DFT results

Within DFT (PBEsol), Cd4Cu2S5O in C2/m is found to have a mean distance from the Cd site to its 7 nearest neighbours of 2.753 Å.